DFT results

transition-state theory on r2SCAN+rVV10 gives (cyclopentadienyl)tris(dimethylamido)zirconium adsorbed on a full inhibitor layer of butanethiol (bound by BuSH → C4H9S* + ½ H2; 5.6 per nm²), less one molecule per cell, on clean (100) surface of TiN (1.78 nm² cell) (remark: not checked against measurements; its electronic state is in doubt; the reference layer relaxed to a lower form; with estimated vibrations) a log10 of the first-order rate constant for molecular desorption in s⁻¹ at 150 °C of 12.7. transition-state theory on optB88-vdW//r2SCAN+rVV10 gives tricarbonyl(trimethylenemethane)ruthenium adsorbed on a full inhibitor layer of hexafluoroacetylacetone (enol) (bound by Hhfac → C5HO2F6* + ½ H2; 2.7 per nm²), less one molecule per cell, on bare Cu(111) (1.48 nm² cell) (remark: not checked against measurements; the inhibitors move aside, over an unknown barrier; with estimated vibrations) a log10 of the first-order rate constant for molecular desorption in s⁻¹ at 150 °C of 9.5, a log10 of the first-order rate constant for molecular desorption in s⁻¹ at 250 °C of 11.1 and a log10 of the first-order rate constant for molecular desorption in s⁻¹ at 350 °C of 12.2. transition-state theory on r2SCAN+rVV10 predicts that tetrakis(dimethylamido)hafnium adsorbed on a full inhibitor layer of butanethiol (bound by BuSH → C4H9S* + ½ H2; 7.0 per nm²), less one molecule per cell, on pristine Rh(111) (0.99 nm² cell) (remark: not checked against measurements; r2SCAN+rVV10's magnetism here may be an artefact; the reference layer relaxed to a lower form; with estimated vibrations) has a log10 of the first-order rate constant for molecular desorption in s⁻¹ at 150 °C of 12.8. transition-state theory on r2SCAN+rVV10 gives tricarbonyl(2,3-dimethylbutadiene)ruthenium adsorbed on chlorinated monoclinic HfO2(-111), with 2.3 terminal Cl and 6.9 bridging Cl per nm² (1.31 nm² cell) (remark: not checked against measurements; includes the strain of a crowded layer) a log10 of the first-order rate constant for molecular desorption in s⁻¹ at 150 °C of 12.0. transition-state theory on r2SCAN+rVV10 predicts that H2 adsorbed on a full inhibitor layer of pivalic acid (bound by tBuCOOH → C5H9O* + O* + ½ H2; 2.6 per nm²) on bare Mo(110) (1.54 nm² cell) (remark: this method missed its lab check on layers' densities and losses) has a log10 of the first-order rate constant for molecular desorption in s⁻¹ at 450 °C of 13.1. transition-state theory on ωB97M-V//r2SCAN+rVV10 gives SiH3Cl adsorbed on H/Si₀.₅Ge₀.₅(100)-(2×1) (two H per dimer, one on each atom) (1.22 nm² cell) (remark: not checked against measurements; one random arrangement of the alloy) a log10 of the first-order rate constant for molecular desorption in s⁻¹ at 150 °C of 12.3 and a log10 of the first-order rate constant for molecular desorption in s⁻¹ at 250 °C of 12.9. transition-state theory on ωB97M-V//r2SCAN+rVV10 predicts that (cyclopentadienyl)tris(dimethylamido)hafnium adsorbed on Cl-covered α-cristobalite SiO₂(101) (Cl coverage 4.9 nm⁻²) (1.63 nm² cell) (remark: not checked against measurements) has a log10 of the first-order rate constant for molecular desorption in s⁻¹ at 150 °C of 10.9 and a log10 of the first-order rate constant for molecular desorption in s⁻¹ at 250 °C of 12.4. transition-state theory on optB88-vdW//r2SCAN+rVV10 predicts that tetrakis(dimethylamido)hafnium adsorbed on a full inhibitor layer of aniline (bound by aniline + OH* → C6H6N* + H2O; 4.9 per nm²) on hydroxylated (0001) surface of wurtzite ZnO with 5.6 bridging OH groups per nm² (1.44 nm² cell) (remark: not checked against measurements; the polar slab has an unscreened field; with estimated vibrations) has a log10 of the first-order rate constant for molecular desorption in s⁻¹ at 150 °C of 10.0, a log10 of the first-order rate constant for molecular desorption in s⁻¹ at 250 °C of 11.8 and a log10 of the first-order rate constant for molecular desorption in s⁻¹ at 350 °C of 12.9.